Calculated properties

## single Au adatom on β-Si3N4(10-10) with 4.5 NH2 and 4.5 NH per nm², adsorption only, no surface reaction
HSE06+D3(BJ)//r2SCAN+rVV10 results
remark: the same calculation in r2SCAN+rVV10 missed its lab check; may include a change of the surface itself
adatom adsorption energy vs. free atom, sign chosen so that positive means bound: 1.15 eV

## individual Co adatom on the (2×1) reconstruction of Si(100) with all dimer atoms singly Cl-terminated, any adsorbate–surface reaction included
rev-vdW-DF2 results
remark: the same calculation in r2SCAN+rVV10 missed its lab check; an atom lies within the surface; it reacts with the surface, and a lower structure may well be missing
adatom adsorption energy vs. free atom, sign chosen so that positive means bound: 4.04 eV